We ran HSE06+BSE on SrCa4MgO6 (space group #12) and found that its refractive index at λ = 589 nm from the Bethe–Salpeter equation is 1.981.

As measured, SrO (Fm-3m) has a refractive index of 1.87 (average index). When SrO (space group P42/mnm) is calculated with G0W0+BSE, the refractive index at λ = 589 nm from the Bethe–Salpeter equation is 1.845.

We ran HSE06+BSE on FrHO (space group #36) and found that its refractive index at λ = 589 nm from the Bethe–Salpeter equation is 1.856.

We ran HSE06+BSE on GaAlO3 (space group P21/m) and found that its refractive index at λ = 589 nm from the Bethe–Salpeter equation is 1.863.